With DFT (r2SCAN), we obtain for SbO2F in C2/c a NN Sb–O separation of 1.92 Å and a NN Sb–F separation of 2.07 Å.